DFT results

CuAl₂Te₃I (Cm, no. 8) was studied in r²SCAN+rVV10, where its magnetization M equals 0.00 Bohr magnetons per atom. Within DD-r²SCANH with spin-orbit coupling, AgAlTe₂ (P4̄m2, no. 115) is found to have a computed E_gap of 1.51 eV. In the lab, AgAlTe2 (chalcopyrite, I-42d) shows a band gap of 2.27 eV (direct). LiPd (P6̄m2, no. 187) was studied in PET-MAD, in a cluster expansion on structures that the potential relaxed and DFT didn't, where its order–disorder transition temperature from an MLIP-based cluster expansion equals 1531 K, its temperature of complete disorder from a cluster expansion fitted to a machine-learned potential equals 1593 K, its fraction of antisite defects at 1000 K (ML potential cluster expansion) equals 1.5 % and its energy of ordering from the cluster expansion of a machine-learned force field equals 102 meV/atom. PbSn2Cl6 (P212121) (window: 120 400) was studied in r²SCAN+rVV10, where its phonon frequency ω of the strongest Raman-active mode with 120 < ω < 400 cm⁻¹ equals 166 cm⁻¹, its Raman efficiency of the most intense line between 120 and 400 cm⁻¹ equals 492.1 10⁻⁹ per cm and steradian, its differential Raman cross-section per unit volume summed over all non-LO lines between 120 and 400 cm⁻¹ equals 1540.6 10⁻⁹ per cm and steradian, its Raman area ratio A_peak/A_total (strongest peak within 120–400 cm⁻¹ over full spectrum) equals 21 % and its highest Γ-point phonon frequency without LO–TO splitting equals 245 cm⁻¹.